First-principles data

substitutional N_O in the a-HfO$_{2}$-based stack between TiN(001) electrodes, O excess 5.2 nm⁻², 2.1 Å from the outermost atomic plane of the electrode at interface 1, coordinated by 1 Hf and 1 Ti, 8.6×10¹³ cm⁻² by DFT-r2SCAN (remark: one site in one model) -> number of electrons the electrode gains from the defect, from Bader analysis -0.09, nearest-neighbour distance of the N atom (N–Ti) 1.74 angstrom, Bader charge of the N atom -1.41 e
interstitial H in a stack of amorphous HfO2 between W(110) electrodes with 6.2 more O per nm², 1.2 Å from the electrode's outer plane at interface 1, 8.8×10¹³ per cm² by DFT-HSE06 (remark: one site in one model) -> number of electrons the electrode gains from the defect, from Bader analysis -0.33, Bader charge of the H atom -0.41 e